GaAlSb2 (#156); PBEsol; formation energy -0.10 eV per atom
YMoFe11 (Imm2); PBE; formation energy -0.02 eV per atom
C54-TiSi2; LDA (remark: doubtful: it includes the strain energy of another functional's geometry); formation energy -0.67 eV per atom; vs measured: formation enthalpy -42.9 kcal/mol, or -0.62 eV/atom (orthorhombic)
HfTiV2Si4 (#6); LAK (remark: doubtful: it includes the strain energy of another functional's geometry); formation energy -0.50 eV per atom
cubic SiP2; PET-OMAD-S (machine-learned potential); formation energy -0.20 eV per atom
CuSnTeSe (R3m); PBE; formation energy -0.16 eV per atom
SnSiS2Te2 (#6); PBE+D3(BJ); formation energy -0.21 eV per atom
Hf3NbTi2N6 (#12); LDA (remark: doubtful: it includes the strain energy of another functional's geometry); formation energy -1.99 eV per atom
BaSrCrO3 (#44); PBEsol (remark: not the ground state); formation energy -2.32 eV per atom
SrAl2NbO6 (#121); r2SCAN; formation energy -2.91 eV per atom
Sc4GaN5 (#166); PBE+rVV10L (remark: doubtful: it includes the strain energy of another functional's geometry); formation energy -1.61 eV per atom
Sn2ZrSe3Te3 (#156); PBE+D3(BJ); formation energy -0.51 eV per atom
Nb7NiSi8 (#6); PBEsol; formation energy -0.57 eV per atom
ZrTiSe4 (#65); PBE; formation energy -1.08 eV per atom
SnZn2PSb (#99); PET-OMat-S (machine-learned potential); formation energy 0.10 eV per atom
PbCaCd2O4 (P4/mmm); PBE; formation energy -1.24 eV per atom